Formula, Space group, Theory, Computed band gap Eg [eV]
Hf3Nb2B6, Cmmm, r²SCAN, 0.00